Calculated properties

At the DFT-r2SCAN level, trigonal Cs₃NaMo₂O₈ [P3̄m1] shows an εs of 8.5.